Computed values

NbV3O8 (space group C2/m, no. 12) by SevenNet-0 (machine-learned potential) (remark: doubtful: the cell and its end members may not have kept one structure) → ΔH_mix relative to VO2 (Cmcm) and NbO2 (Cmcm) -31.4 meV/atom
NbVO4 (space group Cmcm, no. 63) by r2SCAN-L (remark: doubtful: it includes the strain energy of another functional's geometry) → ΔH_mix relative to VO2 (Cmcm) and NbO2 (Cmcm) -71.3 meV/atom